First-principles data

1. ScInAlN₃ (space group #156), Zn substitutional on In (site 1 of 2), 1 out of 6: r²SCAN lattice constant a 3.364 Å, lattice constant c 16.23 Å, mean distance from the doped site to its 4 nearest neighbours 2.008 Å, change in volume per atom -1.602 %